Formula & Space group & System & Functional & Remark & Result \\
\hline
AuInSe$_{2}$ & R3m, No. 160 & - & r²SCAN & - & density 8.544 g/cm³; mean distance to the nearest neighbour 2.768 Å; lattice constant a 3.927 Å; lattice constant c 20.51 Å; mean distance from the Au site to its 6 nearest neighbours 2.888 Å \\
Cu$_{3}$Al & Pmm2, No. 25 & - & GGA-PBEsol & - & density of states within about 0.2 eV of the Fermi level 0.282 states/eV per atom; mean Fermi velocity 9.047 10⁵ m/s; Drude plasma energy (mean over directions) 7.620 eV; resistivity times mean free path, ρλ (mean over directions) 8.484 10⁻¹⁶ Ω m² \\
SmLa$_{2}$O$_{4}$Br & P4/mmm, No. 123 & - & MACE-MPA-0 (machine-learned potential) & without LO-TO splitting & highest zone-center phonon frequency 522 cm-1 \\
Li4CdN2 & R-3m & - & GGA-PBEsol & - & formation energy -0.33 eV/atom \\
MgCd$_{2}$Hg$_{2}$Te$_{5}$ & R3m, No. 160 & (0001) plane strained biaxially by -1% & r²SCAN & - & lowest optical phonon at the zone centre (negative if imaginary) 16.35 cm⁻¹ \\
LaAgMo$_{2}$O$_{8}$ & I$\bar{4}$, No. 82 & pressure: 15 GPa & GGA-PBEsol & without LO-TO splitting & highest zone-center phonon frequency 884 cm-1 \\
KNa$_{4}$CuO$_{2}$Se & P4/mmm, No. 123 & - & r²SCAN & - & lattice constant a 4.623 Å; lattice constant c 8.712 Å; density 2.726 g/cm³; mean distance to the nearest neighbour 2.275 Å \\
W$_{7}$Ir & C2/m, No. 12 & - & HISS & - & calculated band gap 0.00 eV \\
NbZr$_{3}$C$_{4}$ & Pmmm, No. 47 & - & MACE-MPA-0 (machine-learned potential) & without LO-TO splitting & highest zone-center phonon frequency 657 cm-1 \\
YIrSi$_{3}$ & I4mm, No. 107 & - & GGA-PBEsol & - & density of states within about 0.2 eV of the Fermi level 0.279 states/eV per atom \\
Cd$_{3}$Mg$_{2}$SSe$_{4}$ & R3m, No. 160 & - & r²SCAN & - & hole mass (harmonic mean over directions) 0.429 m_e \\
SrI2 & R-3m & - & DSH & - & calculated smallest direct gap 6.079 eV \\
Sb2O2Se & I4/mmm & - & BEEF-vdW & - & volume 17.7 Å³/atom \\
Rb2Li2HfSe4 & C222 & - & GGA-PBEsol & - & transverse speed of sound in a polycrystal 1.508 km/s; elastic Debye temperature 162.6 K \\
Co$_{3}$NiFe$_{4}$ & Im$\bar{3}$m, No. 229 & - & HSEsol & - & density of states within about 0.2 eV of the Fermi level 0.276 states/eV per atom; spin polarisation near the Fermi level -37.69 %; largest spin moment on one atom 3.443 μB \\
Al$_{5}$N$_{2}$PAs$_{2}$ & R3m, No. 160 & pressure: 2 GPa & PBE0 & - & calculated band gap 0.61 eV \\
Na$_{4}$Br$_{3}$F & Pm$\bar{3}$m, No. 221 & - & r²SCAN & - & calculated band gap 5.12 eV \\
beta-Al2TiO5 & Cmcm & +1% uniaxial strain along [001] & r²SCAN & - & volume 10.2 Å³/atom \\
Na$_{4}$CuNCl$_{2}$ & Immm, No. 71 & - & HSE & - & calculated band gap 1.01 eV \\
Ba$_{4}$SeTe$_{3}$ & Cmmm, No. 65 & - & QSGW & - & calculated smallest direct gap 2.838 eV \\
TaIrSi & F$\bar{4}$3m, No. 216 & - & PET-MAD-S 1.6 (machine-learned potential) & - & formation energy -0.80 eV/atom \\
BSi$_{2}$As & I$\bar{4}$2d, No. 122 & +1.5% (001) biaxial strain, out-of-plane dimension fixed & GW (G0W0 from HSE06) & - & calculated band gap 0.79 eV \\
Pd$_{3}$In & Pm$\bar{3}$m, No. 221 & +1.5% (111) biaxial strain, out-of-plane dimension fixed & HSE & without LO-TO splitting & highest zone-center phonon frequency 180 cm-1 \\
SrRhZn & P4/nmm, No. 129 & - & optB88-vdW & - & density of states within about 0.2 eV of the Fermi level 0.510 states/eV per atom \\